Calculated properties

r²SCAN+rVV10 run on rhombohedral Sn₇Ge₂₄TcTe₃₂ (R3m) (remark: the magnetic order is undecided) finished: total magnetic moment per atom = 0.02 Bohr magnetons per atom
r2SCAN run on triclinic GeSi₅N₈ (P1̄) finished: total magnetic moment per atom = 0.00 Bohr magnetons per atom
RPBE run on orthorhombic Sr₄La₁₂Ni₁₆Sn₂₉Sb₃ (Cmm2), (001) facet (remark: on the SnSb side of (001), next to Sb, Sn and Sr) finished: activation barrier Ea for dissociating gaseous H₂ on the surface, calculated with the RPBE functional = 0.33 eV, ETS for H₂ dissociation in RPBE = 0.33 eV, RPBE dissociative adsorption energy of H₂ (adjacent fragments) = 0.22 eV
r²SCAN+rVV10 run on tetragonal lanthanum cobalt zinc boride La₂CoZnB (P4/nmm) (remark: the magnetic order is undecided) finished: total magnetic moment per atom = 0.04 Bohr magnetons per atom
a search for surface states (r²SCAN) run on tetragonal zinc aluminum telluride (I4̄2m) (remark: may differ on a face or cut of like energy) finished: calculated total extent of surface states into the band gap = 0.43 eV, calculated intrusion of filled surface bands into the bulk gap = 0.34 eV, calculated extent of unoccupied surface states into the band gap = 0.09 eV
r2SCAN run on cubic niobium nickel silicide Nb₃Ni₂Si (Fd3̄m) finished: mean atomic volume = 14.4 Å3/atom
r2SCAN run on Heusler Pd₂TiAl (Fm3̄m), (331) facet finished: E_surf = 1.75 J/m2
r²SCANh run on monoclinic mercury aluminum tin oxide HgAl₁₆Sn₇O₃₂ (Pm) finished: mean atomic volume = 13.9 Å3/atom
r2SCAN run on trigonal lithium metastannate (P3₁12) finished: B0 = 125 GPa
r2SCAN run on rhombohedral lutetium gold antimonide Lu₃Au₃Sb₄ (R3m) finished: calculated VBM–CBM gap = 0.00 eV
the study of doping limits (r²SCAN+rVV10, against HSE06's band edges) run on Pt2Se3S (P-3m1) finished: n-type Fermi-level limit below EC = -0.56 eV
r2SCAN run on Ni2GaSi3 (C2221), (021) surface, no spin finished: E_surf = 1.42 J/m2
r²SCAN+U run on monoclinic samarium manganese aluminum oxide Sm₂MnAlO₆ (P2₁/c) (remark: 4f moments left out) finished: maximum on-site magnetic moment = 3.32 μ_B, net magnetization = 0.00 T, E(lowest non-FM order) − E(FM) = -2 meV per magnetic atom
r²SCAN+rVV10 run on monoclinic yttrium metaborate (C2/c) finished: heat of formation = -3.01 eV per atom
r2SCAN run on tetragonal LiYAlPN₄ (I4̄) finished: theoretical density = 4.06 g/cm3, energy relative to competing phases = 35 meV/atom, cohesion energy = 5.32 eV per atom
HSE06 run on monoclinic MgBeAl₄Si₂N₈ (Pm) finished: calculated VBM–CBM gap = 6.00 eV